Calculated properties

Compound & Symmetry & Theory & θ_D^el [K] \\
\hline
Al4Cu5Ni & Cm & DFT (PBEsol) & 438.6 \\
BaPdSeS & P21/m & DFT (r2SCAN) & 192.0 \\
Ag2Al3Cu7 & Imm2 & DFT (PBEsol) & 318.9 \\
In5P4Sb & Cm & DFT (PBEsol) & 266.1 \\
CuFe4Ni3 & Cmmm & EAM (force field) & 359.4 \\
Co2MgNb & Fm-3m & DFT (PBEsol) & 454.0 \\
Ba2FeO9Sn2Sr & P3m1 & MACE-MPA-0 (machine-learned potential) & 435.2 \\
CrOZr3 & Cmcm & DFT (r2SCAN) & 433.9 \\
Ge2NiZr2 & C2/m & DFT (PBEsol) & 429.6 \\
AsLaSSr & R3m & DFT (PBEsol) & 294.4 \\
Ge2YZn2 & Cmcm & DFT (PBEsol) & 360.3 \\
Cu2Nb & P6/mmm & DFT (PBEsol) & 440.9 \\
Hf5TiN5 & C2/m & DFT (PBEsol) & 476.3 \\
Cu3La4Ru & Pmm2 & DFT (PBEsol) & 164.7 \\
Cd3Mg3Se5Te & Cm & PET-MAD-S 1.6+D3(BJ) (machine-learned potential) & 204.7 \\
Cd5SeTe4 & I-4m2 & DFT (PBEsol) & 164.1 \\
LuNaPo2 & R-3m & DFT (PBEsol) & 157.1 \\
Cu3Pt & Fmmm & DFT (r2SCAN) & 304.2 \\
HfPt2Cu & I4/mmm & DFT (PBEsol) & 302.8 \\
C3Ta2V2 & C2/m & DFT (PBEsol) & 547.2 \\
Cd3S3TeZn & R3m & DFT (PBEsol) & 215.3 \\
AsBiO5Pb & P-1 & MACE-MPA-0 (machine-learned potential) & 214.9 \\
Ni3In4 & C2/m & DFT (PBEsol) & 259.6 \\
SSc5Se4 & Immm & DFT (PBEsol) & 377.0 \\